## a-HfO2 functionalized with OH at 6.7 groups/nm², C atom (in C12H33HfN4; bonded to 2 H, N and C; C-N 1.48 Å, C-C 1.51 Å) of reacted Hf(NEtMe)4 (turned into C12H33HfN4 (with H from the slab, on O)), surface coverage 0.42 nm⁻²
PBEsol ΔSCF on r2SCAN+rVV10 geometries results
remark: its lab check passed, but had no case like this; one small patch, and a learned potential made the glass; other products may be lower
C 1s binding energy (referenced to the vacuum level of the adsorbate-free surface, calibrated to one measured line): 290.38 eV

## α-cristobalite SiO2(101) slab with single (Q3) silanols at a coverage of 4.9 nm⁻², C atom (in C2H7NOSb; bonded to 3 H and N; C-N 1.46 Å) of the adsorbed product of the step O-Sb(NMe2)2* + H2O → O-Sb(NMe2)(OH)* + HNMe2 (earlier: Sb(NMe2)3 binds at O-H and loses NMe2 as HNMe2), surface coverage 0.61 nm⁻²
r2SCAN ΔSCF on r2SCAN+rVV10 geometries results
remark: its lab check passed, but had no case like this; the product may have lower forms; less sure, as electrons probably drifted into a level that the hole pulls down
C 1s binding energy (referenced to the vacuum level of the adsorbate-free surface, calibrated to one measured line): 291.44 eV

## (0001) surface of β-Si3N4 with 6.0 F/nm² and 6.0 NH/nm², C atom (in C2H5; bonded to 3 H and C) of reacted AlEt3 (split into C4H10AlF (with F from the slab, on F) and C2H5 (on Si)), surface coverage 0.67 nm⁻²
HSE06 ΔSCF on r2SCAN+rVV10 geometries results
remark: its lab check passed, but had no case like this; other products may be lower
C 1s binding energy (referenced to the vacuum level of the adsorbate-free surface, calibrated to one measured line): 290.26 eV

## pristine Cu(111), C atom (in C2H6N; bonded to 3 H and N; one of 2 alike) of reacted Sn(NMe2)4 (split into C6H18N3Sn (on Cu) and C2H6N (on Cu)), surface coverage 0.67 nm⁻²
r2SCAN ΔSCF on r2SCAN+rVV10 geometries results
remark: its lab check passed, but had no case like this; other products may be lower
binding energy of the C 1s photoemission line (zero at the Fermi level, calibrated using one measured line): 284.95 eV

## Ru(0001) with 1 ML of H in fcc sites, C atom (bonded to 3 H and N; one of 2 alike) of intact adsorbed SiH3(NMe2), surface coverage 0.99 nm⁻²
RPBE ΔSCF on r2SCAN+rVV10 geometries results
remark: its lab check passed, but had no case like this
binding energy of the C 1s photoemission line (zero at the Fermi level, calibrated using one measured line): 285.63 eV

## hydroxylated α-Al2O3 (0001) facet with bridge-bonded OH at a surface concentration of 15.3/nm², C atom (in a molecule with no bond to the surface; bonded to 3 H and C; one of 6 alike) of intact adsorbed W(NtBu)2(NMe2)2, surface coverage 0.73 nm⁻²
r2SCAN ΔSCF on r2SCAN+rVV10 geometries results
remark: its lab check passed, but had no case like this
C 1s binding energy (referenced to the vacuum level of the adsorbate-free surface, calibrated to one measured line): 289.09 eV

## hydroxylated monoclinic ZrO2(-111) surface (4.5 bridging OH/nm²), C atom (in C4H12HfN2; bonded to 3 H and N; one of 4 alike) of the adsorbed product of the step O-H* + O-Hf(NMe2)3* → (O)2Hf(NMe2)2* + HNMe2 (earlier: Hf(NMe2)4 binds at O-H and loses NMe2 as HNMe2), surface coverage 0.75 nm⁻²
r2SCAN ΔSCF on r2SCAN+rVV10 geometries results
remark: its lab check passed, but had no case like this; the product may have lower forms
C 1s binding energy (referenced to the vacuum level of the adsorbate-free surface, calibrated to one measured line): 290.06 eV